Calculated properties

r2SCAN with independent particles and HSE06's gap, at long wavelengths gives Ge2ON2 [Cmc21] a static birefringence Δn (IPA) of 0.091 and an index of refraction n(λ → ∞) at the independent-particle level of 1.89. Measurements on Ge2ON2 (phase not stated) find a refractive index of 1.8 (film, GeO2 layer nitrided by long ammonia anneal).